Computed values

formula & space group & case & theory & substitution energy [eV] \\
\hline
hexagonal WSi2 & P6222 & Sb substituting for Si, 1 in 18 & DFT-PBEsol & 3.33 \\